ordered Mg₀.₅Zn₀.₅Se (P3m1) by SevenNet-0 (machine-learned potential) (remark: without LO-TO splitting) -> highest Γ-point phonon frequency 292 cm^-1
Heusler AlFe₂V, (110) biaxial strain, ε = +1% by GGA-PBE (remark: without LO-TO splitting) -> highest Γ-point phonon frequency 374 cm^-1
HfMoSi (F-43m) by GGA-PBE (remark: without LO-TO splitting) -> highest Γ-point phonon frequency 232 cm^-1
TeMoO₆ (P4mm) by PET-MAD-S 1.6 (machine-learned potential) (remark: without LO-TO splitting) -> highest Γ-point phonon frequency 972 cm^-1